We ran HSE06 on W2CuErO8 (P2/c) (remark: 4f levels left out) and found that its calculated bandgap is 2.06 eV.